Formula & Space group & Theory & Formation energy [eV per atom] & experimental value \\
\hline
trigonal Hf$_{19}$C$_{16}$As$_4$ & P$\bar{3}$m1, trigonal & r2SCAN+rVV10 & -1.07 & - \\
Ba3ScNb3O12 & R-3m & HSE06 & -3.06 & - \\
monoclinic PtTe$_5$ & P2/m, monoclinic & r2SCAN+rVV10 & -0.17 & - \\
CsNaSr6Nb16O32 & Pm & r2SCAN & -2.80 & - \\
orthorhombic LaW$_4$Mo$_2$N$_9$ & Amm2, orthorhombic & r2SCAN & -0.80 & - \\
(CH4)(S8)2 & P-4 & r2SCAN+rVV10 & -0.05 & - \\
monoclinic AuVO$_4$ & C2/c, monoclinic & r2SCAN & -1.48 & - \\
SrLa2Ni9In6 & P6/mmm & r2SCAN & -0.28 & - \\
tetragonal NiZnAs & P4/nmm, tetragonal & r2SCAN & -0.24 & - \\
hexagonal KCoO$_2$ & P6$_3$/mmc, hexagonal & r2SCAN & -1.42 & - \\
tetragonal CsTi$_2$W$_5$Bi & P4/nmm, tetragonal & r2SCAN+rVV10 & -0.10 & - \\
tetragonal Ba$_8$Sb$_5$I & I$\bar{4}$, tetragonal & r2SCAN+rVV10 & -1.45 & - \\
triclinic PbGd$_{15}$O$_{24}$ & P$\bar{1}$, triclinic & r2SCAN & -3.55 & - \\
NiAs & Cmcm & r2SCAN & -0.18 & NiAs (hexagonal, P63/mmc): formation enthalpy = -72 kJ/mol (298 K) \\
orthorhombic TaNi$_2$Os & Cmcm, orthorhombic & r2SCAN & -0.27 & - \\
orthorhombic MnFeOs$_2$ & Cmcm, orthorhombic & r2SCAN & 0.00 & - \\